Simulation summary

According to r2SCAN+D3(BJ), CeHCl2 (No. 194) (remark: doubtful: the cell isn't fully relaxed) has a maximum site-projected spin moment of 0.930 μ_B.

According to HISS, Cs3CuF6 (P-1) (at 6 GPa) has a maximum site-projected spin moment of 1.355 μ_B.